First-principles data

Calculations on gaseous AlCl(NCO) (name: chloro(isocyanato)aluminium) with ωB97M-V//ωB97X-D3(BJ) yield an Al 3s character of the orbital vacated on vertical ionization of 48 %, an Al 3p character of the orbital vacated on vertical ionization of 22 %, a Cl 3p character of the orbital vacated on vertical ionization of 13 %, a N 2p character of the orbital vacated on vertical ionization of 5 %, a fraction of the orbital vacated by vertical ionization not spanned by the occupied free-atom shells of 6 % and a root-mean-square radius of the orbital emptied on vertical ionisation of 1.8 Å.
Calculations on gaseous AlCl(OH2) (name: aquachloroaluminium) with ωB97M-V//ωB97X-D3(BJ) yield an Al 3s character of the orbital vacated on vertical ionization of 62 %, a Cl 3p character of the orbital vacated on vertical ionization of 18 %, an Al 3p character of the orbital vacated on vertical ionization of 13 % and a root-mean-square radius of the orbital emptied on vertical ionisation of 1.8 Å.
With ωB97M-V//ωB97X-D3(BJ), we obtain for gaseous AlMe(OSiMe3) (name: methyl(trimethylsiloxo)aluminium) an Al 3s character of the orbital vacated on vertical ionization of 37 %, an Al 3p character of the orbital vacated on vertical ionization of 29 %, a C 2p character of the orbital vacated on vertical ionization of 13 %, an O 2p character of the orbital vacated on vertical ionization of 7 %, a fraction of the orbital vacated by vertical ionization not spanned by the occupied free-atom shells of 7 % and a root-mean-square radius of the orbital emptied on vertical ionisation of 1.9 Å.
With ωB97M-V//ωB97X-D3(BJ), we obtain for gaseous AlCl(NHtBu) (name: (tert-butylamido)chloroaluminium) an Al 3s character of the orbital vacated on vertical ionization of 44 %, an Al 3p character of the orbital vacated on vertical ionization of 25 %, a Cl 3p character of the orbital vacated on vertical ionization of 12 %, a N 2p character of the orbital vacated on vertical ionization of 5 %, a fraction of the orbital vacated by vertical ionization not spanned by the occupied free-atom shells of 7 % and a root-mean-square radius of the orbital emptied on vertical ionisation of 1.8 Å.
Calculations on gaseous Al(O2CH)2 (name: bis(formato)aluminium) with ωB97M-V//ωB97X-D3(BJ) yield an Al 3s character of the orbital vacated on vertical ionization of 42 %, an Al 3p character of the orbital vacated on vertical ionization of 33 %, an O 2p character of the orbital vacated on vertical ionization of 13 %, a fraction of the orbital vacated by vertical ionization not spanned by the occupied free-atom shells of 6 % and a root-mean-square radius of the orbital emptied on vertical ionisation of 1.7 Å.
With ωB97M-V//ωB97X-D3(BJ), we obtain for gaseous AlCp (name: (cyclopentadienyl)aluminium) an Al 3s character of the orbital vacated on vertical ionization of 75 %, an Al 3p character of the orbital vacated on vertical ionization of 15 %, a C 2p character of the orbital vacated on vertical ionization of 7 % and a root-mean-square radius of the orbital emptied on vertical ionisation of 1.8 Å.
Calculations on gaseous Al(NEt2) (name: (diethylamido)aluminium) with ωB97M-V//ωB97X-D3(BJ) yield an Al 3s character of the orbital vacated on vertical ionization of 55 %, an Al 3p character of the orbital vacated on vertical ionization of 22 %, a N 2p character of the orbital vacated on vertical ionization of 11 %, a C 2p character of the orbital vacated on vertical ionization of 5 % and a root-mean-square radius of the orbital emptied on vertical ionisation of 1.8 Å.
With ωB97M-V//ωB97X-D3(BJ), we obtain for gaseous AlCl(NEtMe) (name: chloro(ethylmethylamido)aluminium) an Al 3s character of the orbital vacated on vertical ionization of 43 %, an Al 3p character of the orbital vacated on vertical ionization of 27 %, a Cl 3p character of the orbital vacated on vertical ionization of 12 %, a N 2p character of the orbital vacated on vertical ionization of 5 %, a fraction of the orbital vacated by vertical ionization not spanned by the occupied free-atom shells of 6 % and a root-mean-square radius of the orbital emptied on vertical ionisation of 1.8 Å.